Calculated properties

pair of bare Mo(110) and, as its reference, amorphous SiO2 with 4.1 OH/nm², initial uptake of bis(cyclopentadienyl)dihydridomolybdenum after the inhibitor bis(dimethylamino)dimethylsilane (100 Pa; a layer with a one-molecule gap in each cell wherever it stays), precursor pressure of 10 Pa | transition-state theory on optB88-vdW//r²SCAN+rVV10 (no better than guessing on published processes) (remark: r2SCAN+rVV10 missed its lab check on sticking probabilities; first steps on ideal surfaces, not a film's selectivity; one patch of a glass that a learned potential made; the slab has a lower form; this approach missed its lab check on selectivity; uptake on Mo(110) may be too high; uptake on SiO2 is rough) | base-10 logarithm of the uptake rate on Mo(110) relative to SiO2 at 150 °C: 23.5 | base-10 logarithm of the uptake rate on Mo(110) relative to SiO2 at 250 °C: 19.8 | base-10 logarithm of the uptake rate on Mo(110) relative to SiO2 at 350 °C: 17.3